First-principles data

Calculations on Pb2HgO2Cl2 (C2/m) with r2SCAN+rVV10 yield an onset energy of strong light absorption (abs. coeff. 10/μm) of 3.511 eV, a reflectance (589 nm) of 17.04 %, a real refractive index (589 nm) of 2.406, a 589 nm extinction coefficient of 0.000, a real refractive index (193 nm) of 2.223 and a 193 nm extinction coefficient of 1.228. Calculations on rhombohedral In3SrBa2Si3H3 (R3, no. 146) with PBEsol yield an onset energy of strong light absorption (abs. coeff. 10/μm) of 1.122 eV, a reflectance (589 nm) of 50.70 %, a real refractive index (589 nm) of 4.874, a 589 nm extinction coefficient of 2.246, a real refractive index (193 nm) of 0.832 and a 193 nm extinction coefficient of 1.752.